Q: What does r2SCAN give for Ge3Os8Ti5 (Pm-3m, #221)?
A: The crystallographic density D_x is 14.43 g cm⁻³, the decomposition energy (negative if stable) is -5 meV/atom and the cohesive energy (E_coh) is 6.78 eV/atom.

Q: What does r2SCAN give for AsHfRbS (P2_1/m, #11)?
A: The crystallographic density D_x is 6.00 g cm⁻³, the decomposition energy (negative if stable) is 30 meV/atom and the cohesive energy (E_coh) is 4.56 eV/atom.

Task: estimate the r2SCAN result for GaMgRh2 (Fm-3m, #225).
Answer: crystallographic density D_x 8.97 g cm⁻³, decomposition energy (negative if stable) -16 meV/atom, cohesive energy (E_coh) 4.59 eV/atom and N(E_F) 0.28 per eV per atom

Q: What does r2SCAN+rVV10 give for AlO4Sb (Pna2_1, #33)?
A: The crystallographic density D_x is 5.90 g cm⁻³, the decomposition energy (negative if stable) is 25 meV/atom and the cohesive energy (E_coh) is 5.35 eV/atom.

Q: What does r2SCAN give for Lu8O27Si8 (P1, #1)?
A: The crystallographic density D_x is 6.21 g cm⁻³, the decomposition energy (negative if stable) is 39 meV/atom and the cohesive energy (E_coh) is 6.84 eV/atom.

Task: estimate the r2SCAN result for Cr2InNa2S6 (C2/m, #12).
Answer: crystallographic density D_x 3.40 g cm⁻³, decomposition energy (negative if stable) 74 meV/atom, cohesive energy (E_coh) 3.69 eV/atom and N(E_F) 0.48 per eV per atom

Task: estimate the r2SCAN result for Ca2N6Ta3 (C2/m, #12).
Answer: crystallographic density D_x 8.29 g cm⁻³, decomposition energy (negative if stable) 26 meV/atom, cohesive energy (E_coh) 6.55 eV/atom and N(E_F) 0.22 per eV per atom

Q: What does r2SCAN give for Cd2CuNi9Pt2Ta6 (P4mm, #99)?
A: The crystallographic density D_x is 13.33 g cm⁻³, the decomposition energy (negative if stable) is 46 meV/atom, the cohesive energy (E_coh) is 5.66 eV/atom and the N(E_F) is 0.41 per eV per atom.